First-principles data

compound	space group	system	experiment	method	remark	result
WScBaNaO6(100) surface	F-43m	-	-	r²SCAN	-	E_vac − E_VBM 4.74 eV
Li7CoO16	C2/m	-	-	r2SCANh	the magnetic order is undecided	net magnetization 0.00 μB/atom
Y2GeO4	C2/m	-	-	GGA-PBEsol	-	calculated density 5.13 g/cm3; energy relative to the most stable decomposition products 91 meV atom⁻¹
AlLiNaCsO3	Cc	vacancy on the Na sublattice (V(Na))	-	r2SCAN, against HSE06's band edges	-	acceptor ionisation energy (EA − EV) 1.40 eV; depth of the defect's deepest level from the nearer band edge 1.40 eV
Mo2W2Ta(112) surface	P4/nmm	-	-	r²SCAN	-	work function 4.13 eV
InNb3C2	P63/mmc	-	-	r²SCAN	-	atomic volume 14.2 A^3/atom
arsenic anhydride (As2O5)	P41212	-	As2O5 (phase not stated): density 4.32 g/cm³ (described as amorphous powder)	HSE	-	computed smallest valence-to-conduction band separation at the same k-point 3.73 eV; computed band gap with SOC 3.73 eV; calculated density 4.45 g/cm3; energy relative to the most stable decomposition products -130 meV atom⁻¹
ReCo3Ag4Te16	P-1	-	-	r2SCAN+rVV10	the magnetic order is undecided	net magnetization 0.02 μB/atom
ZnMnRbAs2	Cccm	-	-	r²SCAN	-	maximum local magnetic moment 3.70 μB; Js 0.00 T; magnitude of the spin polarisation P at the Fermi energy 0.00 %; energetic preference for ferromagnetism over the lowest-lying alternative ordering -15 meV per magnetic atom
TlInP2	I-42d	face: (0 0 1)	-	a learned potential, on slabs that it relaxed and DFT didn't	-	mean surface energy γ of the equilibrium morphology (slabs relaxed by ML force field, not by DFT) 0.77 J m-2; surface area share of the dominant form in the equilibrium morphology (slabs relaxed by ML potential, not DFT) 38 %; Wulff shape flatness (MLIP-relaxed slabs, no DFT relaxation) 1; elongation of the equilibrium crystal shape from slabs relaxed with a machine-learned potential rather than DFT 1.07; sphericity of the equilibrium crystal shape from slabs relaxed with a machine-learning potential rather than DFT 0.94; Wulff area fraction of {001} from slabs relaxed with a machine-learned potential and not with DFT 6 %
SnCd15Ge16N32	P1	-	-	r2SCANh	-	ΔHf -0.08 eV atom⁻¹
AuAl	P21/c	(001) surface	-	r²SCAN	-	E_surf 0.36 J m-2
Cr4O5F2	C2221	-	-	r2SCAN+U+rVV10	-	atomic volume 10.2 A^3/atom
CuMgGe(101) surface	P4/nmm	-	-	r²SCAN	-	E_surf 1.04 J m-2
Al2RuMg(100) surface	Fm-3m	-	-	r²SCAN	-	E_surf 0.92 J m-2
LaY2B6	R-3m	-	-	r²SCAN	-	ΔHf -0.46 eV atom⁻¹
BeSiO3	Ibam	-	-	PBE0	-	computed smallest valence-to-conduction band separation at the same k-point 8.46 eV; calculated density 2.67 g/cm3; energy relative to the most stable decomposition products 25 meV atom⁻¹
Nb3Th2CuO12	C2/c	-	-	the study of doping limits (r2SCAN, against HSE06's band edges)	-	n-type doping limit below the conduction band minimum 2.18 eV
ZrTeO4	P21/c	-	-	r²SCAN	-	ε∞ 4.88; wavenumber of the lowest optical phonon at the Γ point 49 cm⁻¹; highest zone-centre phonon wavenumber with the longitudinal-optical (LO) correction 783 cm⁻¹
Mo3W3In2Se3S3	P-6	no spin	-	r2SCAN+rVV10	-	atomic volume 21.2 A^3/atom
Sc3HfSiO16As3	P-4m2	-	-	r²SCAN	-	calculated density 5.02 g/cm3; energy relative to the most stable decomposition products 20 meV atom⁻¹; E_coh 5.91 eV atom⁻¹
Re4V3N6	P-6m2	-	-	r²SCAN	-	bulk elastic modulus 382 GPa
GaZn2HgAsSe3	Pmm2	-	-	r2SCAN+rVV10	-	rigidity modulus 27 GPa; modulus of elasticity in tension 72 GPa
Mo5P6	Pm	-	-	r²SCAN	-	computed band gap Eg 0.00 eV